MgGaAlO4 (No. 91) by r2SCAN meta-GGA (remark: signs depend on the cell's orientation) => r41 0.00 pm/V